Calculated properties

According to LDA, the (100) surface of VZnGa2 (I-4m2) (5.4 Å film) (remark: doubtful: it includes the strain energy of another functional's geometry) has a surface energy γ of 2.25 J m-2. At the PET-MAD-S 1.6 (machine-learned potential) level, Ag3 Pd2 Sn1 (C2) shows a v_t (polycrystal) of 1.636 km/s and a Debye temperature from elastic constants of 213.1 K. At the r2SCAN level, Au2 Ca1 Ga1 Ge1 (100) (P4/nmm) (8.6 Å film) (remark: doubtful) shows a density of states N(E) averaged over approximately E_F ± 0.2 eV of 0.462 states/eV per atom. According to PET-OMAD-S (machine-learned potential), the (110) surface of Pb2CdSnTe4 (P4mm) (9.5 Å film) has a surface energy γ of 0.23 J m-2. At the r2SCAN level, Hf1 Mn2 O3 (P-62c) shows a ρ_calc of 8.040 g cm⁻³, an average nearest-neighbor distance of 2.105 Å, a unit cell dimension a of 5.217 Å, a unit-cell edge length c of 5.895 Å, an average distance from Hf to its 3 nearest neighbors of 2.175 Å and an average distance from Mn to its 3 nearest neighbors of 2.122 Å. According to BLYP, the (11-20) surface of Pt2Zn4AlSi (P-6m2) (4.2 Å film) has a WF of 3.94 eV. According to r2SCAN, Mg5Pd6Sn (P2/m) has a density of states N(E) averaged over approximately E_F ± 0.4 eV of 0.370 states/eV per atom. According to r2SCAN, Zr substituting for Ca (ZrCa) in Ca1 Ru1 Zn1 (C2/m) (1 in 12) has a density of states N(E) averaged over approximately E_F ± 0.4 eV of 0.627 states/eV per atom.